Simulation summary

copper (Fm-3m), strained along the (111) plane normal, no lateral cell relaxation by r2SCAN (remark: past the first instability in r2SCAN) => stored elastic energy at 15% elongation 152.6 meV per atom
palladium silicide (P-62m), Fe2P-type crystal, [0001] shear loading on (11-20), cell otherwise free to relax by r2SCAN => stored elastic energy under 14% shear deformation 80.1 meV per atom, stored elastic energy under 15.1% shear deformation 91.4 meV per atom, stored elastic energy under 15.8% shear deformation 97.7 meV per atom, stored elastic energy under 16.2% shear deformation 101.0 meV per atom, stored elastic energy under 16.6% shear deformation 102.7 meV per atom, stored elastic energy under 17.5% shear deformation 108.2 meV per atom
palladium monosilicide (Pnma), MnP structure with b < a < c, under uniaxial tensile stress in the [100] direction by r2SCAN => stored elastic energy at 1% elongation 0.8 meV per atom, stored elastic energy at 2.5% elongation 4.6 meV per atom, stored elastic energy at 5% elongation 15.1 meV per atom, stored elastic energy at 7.5% elongation 31.8 meV per atom, stored elastic energy at 10% elongation 52.2 meV per atom, stored elastic energy at 12.5% elongation 75.8 meV per atom
tantalum monocarbide (Fm-3m), under [110] uniaxial tensile stress by r2SCAN (remark: past the first instability in r2SCAN) => stored elastic energy at 25% elongation 646.2 meV per atom, stored elastic energy at 27.5% elongation 737.3 meV per atom, stored elastic energy at 30% elongation 830.1 meV per atom, stored elastic energy at 32.5% elongation 924.7 meV per atom, stored elastic energy at 35% elongation 1020.2 meV per atom, stored elastic energy at 37.5% elongation 1115.8 meV per atom
tantalum trialuminide (I4/mmm), D0₂₂-type, tensile strain along [111] with all other stress components relaxed by r2SCAN => stored elastic energy at 1% elongation 1.3 meV per atom, stored elastic energy at 2.5% elongation 8.1 meV per atom, stored elastic energy at 5% elongation 30.3 meV per atom, stored elastic energy at 7.5% elongation 63.9 meV per atom, stored elastic energy at 10% elongation 106.5 meV per atom, stored elastic energy at 12.5% elongation 154.6 meV per atom
platinum dialuminide (Fm-3m), fluorite structure, strained along the (111) plane normal with transverse dimensions clamped by r2SCAN => stored elastic energy at 18% elongation 263.9 meV per atom, stored elastic energy at 21% elongation 336.3 meV per atom, stored elastic energy at 24% elongation 408.3 meV per atom
rhenium (P6_3/mmc), under [0001] uniaxial tensile stress by r2SCAN (remark: in r2SCAN the structure is unstable, or nearly so, even before it's strained) => stored elastic energy at 15% elongation 447.3 meV per atom, stored elastic energy at 17.5% elongation 567.3 meV per atom, stored elastic energy at 20% elongation 691.3 meV per atom, stored elastic energy at 22.5% elongation 814.8 meV per atom, stored elastic energy at 25% elongation 934.8 meV per atom
iridium monosilicide (Pnma), MnP structure with b < a < c, under uniaxial tensile stress in the [010] direction by r2SCAN => stored elastic energy at 15% elongation 60.7 meV per atom
strontium fluoride (Fm-3m), CaF2-type, under pure shear stress on (001) along [110] by r2SCAN => stored elastic energy under 1.4% shear deformation 0.3 meV per atom, stored elastic energy under 3.5% shear deformation 2.0 meV per atom, stored elastic energy under 7% shear deformation 8.0 meV per atom, stored elastic energy under 10.5% shear deformation 17.9 meV per atom, stored elastic energy under 14% shear deformation 31.5 meV per atom, stored elastic energy under 17.5% shear deformation 48.4 meV per atom
NiSi2 (Fm-3m), fluorite-type structure, in shear on (001) along [110], other stresses relaxed by r2SCAN => stored elastic energy under 21% shear deformation 132.5 meV per atom, stored elastic energy under 24.5% shear deformation 175.1 meV per atom, stored elastic energy under 28% shear deformation 222.4 meV per atom
elemental silver (Fm-3m), under (110)[001] shear, all other stress components relaxed by r2SCAN => stored elastic energy under 1.4% shear deformation 0.4 meV per atom, stored elastic energy under 3.5% shear deformation 2.8 meV per atom, stored elastic energy under 7% shear deformation 11.3 meV per atom, stored elastic energy under 10.5% shear deformation 25.3 meV per atom, stored elastic energy under 14% shear deformation 43.8 meV per atom
hafnia (Pca2_1), polar orthorhombic, axes b < c < a, uniaxial tension along [010], other stresses relaxed by r2SCAN => stored elastic energy at 15% elongation 245.5 meV per atom, stored elastic energy at 16.2% elongation 279.5 meV per atom, stored elastic energy at 17.5% elongation 312.5 meV per atom